First-principles data

- Br3CsV (P63/mmc), (10-10) in-plane biaxial strain of +1.5%: r2SCAN (remark: not the ground state) net magnetization 0.60 Bohr magnetons per atom
- Mn5Pd3Pt2 (P2/m), (010) in-plane biaxial strain of +2.4%: PBE net magnetization 2.22 Bohr magnetons per atom
- As2Co2Sr (I4/mmm), [001], [110] shear strain component = +6.75%: LDA net magnetization 0.12 Bohr magnetons per atom
- CsCl-type CoSi (Pm-3m), +3.6% biaxial strain in the (111) plane: PBE net magnetization 0.31 Bohr magnetons per atom
- Cl6Cu2Zn (C2/m): optB88-vdW net magnetization 0.22 Bohr magnetons per atom
- L12 Pt3Mn (Pm-3m), spins ferromagnetic: revPBE net magnetization 1.08 Bohr magnetons per atom [experiment: Pt3Mn (Cu3Au type, Pm-3m): saturation moment per atom 1.03 μB (77 K)]
- Mo3CrN4 (C2/m), +1.5% uniaxial strain along [0001], other dimensions held: PBEsol net magnetization 0.00 Bohr magnetons per atom
- ordered MnSe0.5Te0.5 (P-6m2), +2.4% biaxial (0001) strain at constant perpendicular cell length: PBE net magnetization 0.00 Bohr magnetons per atom
- B4CoFeMo4 (P4/m), (110) in-plane biaxial strain of +1%: PBE net magnetization 0.20 Bohr magnetons per atom
- CoPtCu2 (Pmmm): revPBE net magnetization 0.53 Bohr magnetons per atom
- vanadyl molybdate (VMoO5), ultrathin sheet, uniaxially strained in-plane by +2%, normal to a shortest lattice vector, remaining dimensions unchanged: PBEsol (remark: doubtful) net magnetization 0.09 Bohr magnetons per atom
- Co2Fe2NiPt (P4/mmm): TPSS net magnetization 1.72 Bohr magnetons per atom